Computed values

Ba2CuInO3S in P4/nmm, no. 129, +4.5% shear deformation between [110] and [001] / PET-OMAD-S (machine-learned potential) (remark: doubtful: the cells may differ in a second way, such as a distortion that only some of them made, so their differences needn't come from the stated change) / E(ε) − E(0) 4.706 meV/atom
Ruddlesden-Popper Ba2ZrO4 in I4/mmm, no. 139, +4.5% shear deformation between [001] and [100] / vdW-DF2 / E(ε) − E(0) 5.190 meV/atom / tangential stress 2.049 GPa
HfCo2NiSi5 in P3m1, +0.8% uniaxial strain along [0001] / MACE-MPA-0 (machine-learned potential) / E(ε) − E(0) 0.491 meV/atom / uniaxial tensile stress (negative in compression) 1.383 GPa
TaNb3As2P2 in Cm, no. 8, +0.75% biaxial strain parallel to (001) / PET-OMat-S+D3(BJ) (machine-learned potential) / E(ε) − E(0) 1.718 meV/atom / average in-plane normal stress (+ tensile, − compressive) 2.164 GPa
zircon-type scandium vanadate in I4_1/amd, no. 141, +2% biaxial strain parallel to (001) / PBEsol / E(ε) − E(0) 7.232 meV/atom / average in-plane normal stress (+ tensile, − compressive) 4.944 GPa
C4H6Cl10Ge4 in P-1, +1% uniaxial strain along [010] / rVV10 / E(ε) − E(0) 0.072 meV/atom / uniaxial tensile stress (negative in compression) 0.056 GPa
C7H11NO5 in P-1, no. 2, +2% strain along the [010] axis, no transverse cell relaxation / r²SCAN+D3(BJ) / E(ε) − E(0) 0.234 meV/atom / uniaxial tensile stress (negative in compression) 0.431 GPa
Ti3Fe4Ga in P4/mmm, +4.5% biaxial strain in the (001) plane, other dimensions held / TM / E(ε) − E(0) 67.27 meV/atom / average in-plane normal stress (+ tensile, − compressive) 17.62 GPa